DFT results

Q: What does PBEsol give for niobium(II) oxide (No. 221)?
A: The DOS near EF (about ±0.2 eV) is 0.378 states/eV per atom, the unscreened plasma energy averaged over polarisation directions is 5.574 eV and the orientationally averaged ρλ figure of merit is 9.998 10⁻¹⁶ Ω m².

Task: estimate the LDA result for Ba₂Bi₂O₂Se₃ (No. 12).
Answer: electron band mass 0.33 m0

Task: estimate the AM05 result for YZrIn₄ (No. 216).
Answer: E_f -0.27 eV/atom

Task: estimate the HSE06 result for Mo3AlGa2Sb3 (Fmm2) (-2.4% biaxial strain in the (100) plane, other dimensions held).
Answer: DOS near EF (about ±0.2 eV) 0.055 states/eV per atom, total energy per atom referenced to zero strain 27.80 meV/atom and mean in-plane normal stress in the tension-positive convention -11.74 GPa